When the ligand transfer F* + Hhfac → hfac* + HF, which hands hfac to a top Si atom (originally bonded to 3 O and 1 F) on α-cristobalite SiO2(101) with 4.9 F per nm² (1.63 nm² cell) is calculated with HSE06-D3(BJ)//r2SCAN+rVV10 (remark: r2SCAN+rVV10 missed its lab check on barriers), the energy barrier from the adsorbed state is 1.37 eV, the transition-state energy relative to the separated reactants is 0.94 eV, the reverse reaction barrier with the products still adsorbed is 0.14 eV and the effective barrier including desorption, defined as the largest rise from any state to a later state is 1.37 eV.